DFT results

Formula, Space group, Theory, Result
cubic LiCl(100) on top of cubic BaTe(100), -, r2SCAN+rVV10 with HSE06 band edges, valence offset (film less substrate) -3.02 eV; conduction offset (film less substrate) 2.83 eV
In0.375Ga0.625As0.625P0.375/Al0.4375Ga0.5625As on GaAs(001), -, HSE06 + SOC, electron barrier from the first layer into the second 0.477 eV; hole barrier from the first layer into the second 0.186 eV; calculated first layer's gap 1.25 eV; calculated second layer's gap 1.92 eV
monolayer PtSe2 on Sb(01-12), -, r2SCAN+rVV10, unrelaxed work of separation 0.402 J/m²; spacing 3.12 Å; work function of the contact 4.28 eV; change of vacuum level on adding the sheet 0.457 eV
Ti2Si (titanium silicide), I4/mcm, r2SCAN meta-GGA, bulk modulus 149 GPa